DFT results

compound, case, method, remark, "log10 of the rate of crossing the barrier in s⁻¹ (from the gas at 1 Torr, per free site, 25 °C)", "log10 of the rate of crossing the barrier in s⁻¹ (from the gas at 1 Torr, per free site, 250 °C)", "log10 of the rate of crossing the barrier in s⁻¹ (from the gas at 1 Torr, per free site, 600 °C)"
"(2×1) Si(100) with Cl on every dimer atom, one each", "etch step Cl2(g) → Cl (held as an anion, near the surface but with no covalent bond to it) + Cl (on a further Si and a further Si), with the surface's Si-Si parted (the first reaction of Cl2 near the Ge-Si back bond of (*Si)2(*SiCl)GeCl; Ge in place of the reacting Si atom), surface unit cell of 1.18 nm²", transition-state theory on RPBE//r²SCAN+rVV10, r2SCAN+rVV10 missed its lab check on barriers; another bond may react more easily, -24.1, -12.8, -6.7